Simulation summary

Q: What does GGA-PBE give for a neutral H interstitial in w-BN (P63mc) (under +2.4% of biaxial strain in the (0001) plane, 48-atom cell)?
A: The net spin magnetic moment per cell is 1 μB.

Task: estimate the GGA-PBEsol result for a (001)-oriented slab of Ni2 V1 (≈8 Å thick, Ni → Ag substitution at the outermost Ni sites).
Answer: vacuum work function 4.50 eV